Simulation summary

## Li₃TeI (space group No. 11)
r2SCAN+rVV10 results
density: 3.39 g/cm³
energy above competing phases: 37 meV/atom
cohesive energy: 2.98 eV/atom

## Tl₃FeF₆ (space group No. 14)
r2SCAN+rVV10 results
magnetic moment: 0.00 μB per atom